PET-OMat-S (machine-learned potential) gives Nb$_{4}$Pd$_{4}$Si$_{3}$Ge (Pm, no. 6) a formation energy of -0.66 eV per atom.
DFT-r2SCAN predicts that a Pb-on-Mg substitution (PbMg) (4-fold site) in low-pressure magnesium boron nitride (site fraction 1/18) has a lattice constant a of 3.582 Å, a lattice constant c of 15.97 Å, a mean distance from the doped site to its 4 nearest neighbours of 2.511 Å and a change in volume per atom of 2.874 %.
DFT-HSE06 predicts that MoBrCl$_{3}$ (C2/m, no. 12) (remark: doubtful) has an electron effective mass of 2.94 electron masses.
DFT-r2SCAN gives HfUN$_{2}$ (P4/mmm, no. 123) a bulk modulus of 261 GPa.
optPBE-vdW gives the (0001) surface of scandium(III) telluride (R$\bar{3}$c, no. 167) (9.9 Å thick layer) (remark: doubtful: it includes the strain energy of another functional's geometry) a surface energy of 0.13 J/m².
DFT-r2SCAN predicts that Cd substituting for In (site 3 of 3) in Sr2AuIn3 (Cm) (1 in 12) has a density of states within about 0.4 eV of the Fermi level of 0.434 states/eV per atom.
DFT-HSE06 predicts that the (001) surface of YAu$_{2}$ (I4/mmm, no. 139) (8.9 Å thick layer) has a theoretical band gap of 0.00 eV.
DFT-r2SCAN gives a neutral vacancy on the Zr sublattice (VZr) in Zr$_{2}$Ir$_{3}$PtSi$_{4}$ (P$\bar{4}$m2, no. 115) (periodic cell with 30 atoms) a mean outward shift of the defect site's first shell of neighbours of -0.002 Å and a largest shift of a host atom of 0.148 Å.
PET-OMat-S (machine-learned potential) gives the (100) facet of FeIrPt₆ (I4/mmm, tetragonal) (5.8-Å-thick slab) a surface energy of 2.14 J/m².
rVV10 predicts that a sheet of H3CdSI3 (P1) (2 layers) has a hole mass (harmonic mean over directions) of 1.264 m_e.
DFT-r2SCAN gives a Si-on-Sb substitution (SiSb) (site 3 of 3) in Ga$_{4}$AlSb$_{5}$ (F222, no. 22) (site fraction 1/15) a substitution energy of 0.56 eV.
DFT-r2SCAN predicts that neutral antisite P on the As sublattice (PAs) (site 3 of 3) in TaNb$_{5}$As$_{3}$P$_{3}$ (Imm2, no. 44) (periodic cell with 48 atoms) has a mean outward shift of the defect site's first shell of neighbours of -0.047 Å and a largest shift of a host atom of 0.048 Å.